{"formula": "C₂Cr₂V", "sg": "Cmcm", "xc": "r2SCAN", "largest atomic magnetic moment [Bohr magnetons]": 1.83, "net magnetization [T]": 0.00, "modulus of the electron spin polarization P(EF) [%]": 0.00, "energy of the lowest non-ferromagnetic order relative to the ferromagnetic state [meV per magnetic atom]": -117}